Simulation summary

threefold-coordinated Si atom (C_3≡Si•) near the interface of SiO2 on polar 4H-SiC faces, 0.8 Å into the 4H-SiC from interface 1, the Si face, (0001), of 4H-SiC against SiO2, total charge 0, reaction: Si-H + H2O → Si-OH + H2
functional: HISS
remark: one path at one site in one model; not checked against measurements
initial-state energy E_IS referenced to the isolated neutral passivated dangling bond and H2O(g): -0.26 eV
TS energy vs. isolated neutral passivated site + H2O(g): 1.92 eV
FS energy vs. lone neutral passivated center and H2O(g): -0.28 eV

a Si dangling bond (backed by two Ge and one O) near the interface of HfO2/SiO2 on Si0.75Ge0.25(001) strained to Si, 0.4 Å into the Si0.75Ge0.25 from interface 4, the lower (001) face of Si0.75Ge0.25 against SiO2, total charge 0, reaction: among the atoms of Si-Cl + H2O, a step that breaks Si-Cl and forms Si-O, Hf-Cl and Cl-H
functional: RPBE
remark: one path at one site in one model; the reactants have a lower arrangement; not checked against measurements
initial-state energy E_IS referenced to the isolated neutral passivated dangling bond and H2O(g): 0.97 eV

Si dangling bond with two N and one O back bonds near the Si(001)/Si4O5N2 interface, 4.1 Å into the amorphous Si4O5N2 from interface 1, total charge 0, reaction: Si-H + H2O → Si-OH + H2
functional: HISS
remark: one path at one site in one model; an end point may not be fully relaxed; not checked against measurements
initial-state energy E_IS referenced to the isolated neutral passivated dangling bond and H2O(g): -0.11 eV
TS energy vs. isolated neutral passivated site + H2O(g): -0.04 eV
FS energy vs. lone neutral passivated center and H2O(g): -2.04 eV